Calculated properties

With PBEsol, with HSE06's band energies, we obtain for MgHfN2 (R-3m) (carriers: holes) a hole density-of-states effective mass (HSE06 bands) of 0.80 mₑ.